{"formula": "rock-salt CaS", "case": "ε_[001] = +2.4%, uniaxial", "xc": "DFT-PBEsol", "crystal density [g/cc]": 2.637, "⟨dNN⟩ [angstrom]": 2.807, "d_min(Ca–first shell) [angstrom]": 2.807, "longest Ca bond length in the first coordination shell [angstrom]": 2.883, "mean ε_trans [%]": -0.331, "measured": "unstrained CaS (oldhamite, cubic, Fm-3m): density 2.59 g/cm³"}